Computed values

Ba4In2O [I41/amd] by r2SCAN (remark: metallic, and in good metals electrons carry most of the heat) => B/G 1.82, longitudinal acoustic velocity 3.14 km/s, transverse sound velocity 1.77 km/s, average speed of sound 1.97 km/s, TD 182 K, theoretical minimum κL 0.36 W m-1 K-1
2D layered perovskite Cs3Sb2I9 by r2SCAN+rVV10 => in-plane electron effective mass m*ab 0.27 mₑ, c-axis electron effective mass 0.33 mₑ
Yb2O2(CO3) [Cmcm] by r2SCAN shifted to the HSE06 gap => photon energy hν at the 1 per micron onset of direct absorption 4.71 eV, theoretical optical absorption onset relative to Eg 0.09 eV, photon energy hν at the 10 per micron onset of direct absorption 5.06 eV, direct absorption coefficient at 589 nm 0.00 per μm, ideal solar cell efficiency for a 0.5 μm thick absorber with direct absorption only 0.0 %
HgMnF6 [R-3] by r2SCAN+U => net magnetization 0.38 μB per atom